compound  symmetry  system  theory  remark  E_form [eV]
C₅Si₂Ti₂W  R3m, no. 160  neutral Si_W defect, 40-atom supercell, referenced to the pure elements  DFT (PBEsol)  -  -0.83
MgYIr4  F-43m  neutral Mg-on-Ir antisite, 24-atom cell, from the pure elements  OFR2  doubtful: it includes the strain energy of another functional's geometry  -0.04
La₂P₂PtRh  P3m1, no. 156  neutral Rh_P defect (next to 3 Rh), 54-atom supercell, referenced to the pure elements  HSE06 hybrid DFT  doubtful: it includes the strain energy of another functional's geometry  2.96
Co₈Ge  I4/mmm, no. 139  neutral Vac_Co defect (next to 10 Co and 2 Ge), 27-atom host supercell, Co-rich regime  r2SCAN+rVV10  doubtful: it includes the strain energy of another functional's geometry  1.36
AlHf₃Ru₄  R3̄m, no. 166  neutral Al_Hf defect (14-fold site), 32-atom supercell, referenced to the pure elements  rMS-RPBEl  doubtful: it includes the strain energy of another functional's geometry  0.65
N₇Sc₄Y₃  R3̄m, no. 166  neutral Vac_Y defect (site 1 of 2), 42-atom supercell, referenced to the pure elements  r2SCAN+D3(BJ)  -  9.42
K2ZnTe2  C2/c  neutral Te-on-Zn antisite, 30-atom cell, from the pure elements  SevenNet-l3i5 (machine-learned potential)  -  1.76
Ti₃W₅  C2/m, no. 12  neutral Vac_W defect (next to 2 Ti and 6 W), 24-atom host supercell, W-rich regime  TM  doubtful: it includes the strain energy of another functional's geometry  3.95
Ba2PtCuSb2  P-6m2  neutral C interstitial, 24-atom cell, from the pure elements  HSE06 hybrid DFT  doubtful: it includes the strain energy of another functional's geometry  3.47
Mo₈Ta₃W  P1, no. 1  neutral Vac_Ta defect (site 1 of 3), 24-atom supercell, referenced to the pure elements  PET-OMat-S (machine-learned potential)  -  3.95
AuNi₄Sc  F4̄3m, no. 216  neutral Vac_Au defect, 24-atom supercell, referenced to the pure elements  optB86b-vdW  doubtful: it includes the strain energy of another functional's geometry  2.32
AsGa₄In₂N₅  P3, no. 143  neutral Gaᵢ defect, 36-atom supercell, referenced to the pure elements  HSE06 hybrid DFT  doubtful: it includes the strain energy of another functional's geometry  6.14
As₇Ga₂In₅  I4̄m2, no. 119  neutral Ga_In defect (site 1 of 3), 28-atom supercell, referenced to the pure elements  r2SCAN+D4  doubtful: it includes the strain energy of another functional's geometry  -0.02
CRu₂YZn₂  P4/mmm, no. 123  neutral Hᵢ defect, 24-atom supercell, referenced to the pure elements  PET-OMAD-S (machine-learned potential)  -  -0.01
Al₃In₃N₄P₂  P1, no. 1  neutral Vac_N defect (next to 1 Al), 24-atom supercell, referenced to the pure elements  HSE06 hybrid DFT  doubtful: it includes the strain energy of another functional's geometry  2.53
AlAs₂Ga₄P₃  Cm, no. 8  neutral Vac_Ga defect (site 4 of 4), 30-atom supercell, referenced to the pure elements  DFT-LDA  doubtful: it includes the strain energy of another functional's geometry  4.34
BrIKRb  P4/mmm, no. 123  neutral Vac_I defect, 32-atom supercell, referenced to the pure elements  AM05  doubtful: it includes the strain energy of another functional's geometry  4.09
GeO₈SiSn₂  P2/m, no. 10  neutral Vac_Ge defect, 48-atom supercell, referenced to the pure elements  DFT (PBEsol)  -  11.79
C₃Ge₈Sn₃  Cm, no. 8  neutral Geᵢ defect, 42-atom supercell, referenced to the pure elements  HSE06 hybrid DFT  doubtful: it includes the strain energy of another functional's geometry  2.04
In₆NiRh₅  P2/m, no. 10  neutral Vac_Rh defect (site 2 of 3), 24-atom supercell, referenced to the pure elements  optB88-vdW  doubtful: it includes the strain energy of another functional's geometry  0.59
Cu₅Rh  Cmmm, no. 65  neutral Vac_Rh defect, 36-atom host supercell, Cu-rich regime  PET-OMat-S (machine-learned potential)  -  1.08
Ta4Al3  P6/mmm  neutral Ta-on-Al antisite, 28-atom cell, Al-rich  DFT (PBEsol)  -  1.02
CaZrTi2O7  C2  neutral O vacancy (site 4 of 4), 33-atom cell, from the pure elements  DFT (PBEsol)  -  5.96
Al₃As₅Ga₃P  P1, no. 1  neutral Vac_As defect (site 1 of 5), 24-atom supercell, referenced to the pure elements  DFT (PBEsol)  -  3.11